formula & space group & theory & result \\
\hline
FePS & No. 14 & DFT-r2SCAN & net spin moment 0.00 μB per atom \\
YLiS2 & No. 8 & DFT-r2SCAN & density ρ 3.21 g/cm3; signed distance to the hull of all other phases (positive above) 58 meV/atom; atomisation energy per atom 4.97 eV/atom \\
CoMgO2 & No. 123 & r2SCAN+U & average volume per atom 9.5 Å^3/atom \\
BeMo3TiB & No. 39 & DFT-r2SCAN & average volume per atom 12.6 Å^3/atom \\